Computed values

Compound & Symmetry & Theory & Remark & Formation energy [eV/atom] \\
\hline
cubic LaAu$_{3}$O$_{4}$ & Pm$\bar{3}$n & TM & - & -0.97 \\
GeSi5C5Sn & Pmm2 & r2SCAN+rVV10 & - & 0.11 \\
monoclinic CoCuAl$_{4}$ & C2/m & DFT (PBEsol) & - & -0.21 \\
La12Zn3Al & P4/mmm & DFT (PBEsol) & - & -0.10 \\
monoclinic Bi$_{4}$Se$_{3}$ & C2/m & DFT (r2SCAN) & - & -0.29 \\
hexagonal Hf$_{6}$P$_{2}$As & P$\bar{6}$2m & hybrid DFT (HSE06) & - & -0.91 \\
Pb2GeHgTe4 & Cmmm & TM & doubtful: it includes the strain energy of another functional's geometry & -0.15 \\
Hf3Fe4Sn & R-3m & r2SCAN+rVV10 & - & -0.12 \\
monoclinic ZnAl$_{2}$SnN$_{4}$ & Cm & r2SCAN+D3(BJ) & - & -0.85 \\
orthorhombic Y$_{2}$Al$_{3}$ & Cmcm & DFT (PBEsol) & - & -0.48 \\
orthorhombic La$_{6}$GeSb$_{2}$ & Amm2 & hybrid DFT (HSE06) & doubtful: it includes the strain energy of another functional's geometry & -0.93 \\
Zr2AuNiCu2In2 & P-4m2 & PET-OMat-S (machine-learned potential) & - & -0.36 \\
WMo3VC5 & Amm2 & MS-PBEl & doubtful: it includes the strain energy of another functional's geometry & -0.09 \\
tetragonal CaAgCl$_{4}$ & I4/mcm & SevenNet-l3i5 (machine-learned potential) & - & -1.36 \\
MoNb9 & P4/mmm & RPA@r2SCAN & - & -0.03 \\
hexagonal Bi$_{2}$CN$_{2}$O$_{2}$ & P6$_{3}$/mmc & MACE-MPA-0 (machine-learned potential) & - & -0.63 \\